Simulation summary

| crystal | case | method | remark | log10 of the forward rate coefficient in s⁻¹ at 200 °C | log10 of the forward rate coefficient in s⁻¹ at 300 °C | log10 of the forward rate coefficient in s⁻¹ at 400 °C | log10 of the reverse rate constant in s⁻¹ at 300 °C, per site at unit coverages |
|---|---|---|---|---|---|---|---|
| NH₃* → NH₂* + H* on Mo(110) precovered with 8.0 O/nm² | in-plane cell area 1.12 nm² | harmonic transition-state theory on rev-vdW-DF2 | this method missed its lab check on clean surfaces' barriers | 3.8 | 5.3 | 6.4 | 2.0 |